Calculated properties

[LAK on r²SCAN geometries] amorphous multicomponent oxide with In, Ga and Zn cations in a mole ratio of 1:4:1, Zn atom (neighbours O at 1.88, 1.99, 2.10, 2.12 and 2.39 Å; H at 1.77 Å; nearest metal Ga at 2.70 Å; 1.77 Å from the defect) at an O vacancy holding two H (charge +1; as two H on metals; the missing O was bonded to 3 Ga and 1 Zn; nearest metals Ga at 1.8 Å, Ga at 2.0 Å, Ga at 2.4 Å, Zn at 2.5 Å and Ga at 3.5 Å) (remark: a learned potential made the glass; the structure isn't a minimum in HSE06; the isotropic part lacks core polarization; this form is never the stable one in HSE06): ⁶⁷Zn Fermi contact coupling constant = -42.7 MHz, zinc-67 principal hyperfine parameter A of smallest magnitude = -20.6 MHz, intermediate-magnitude principal value of the ⁶⁷Zn hyperfine tensor = -42.3 MHz, largest-magnitude principal value of the ⁶⁷Zn hyperfine tensor = -65.3 MHz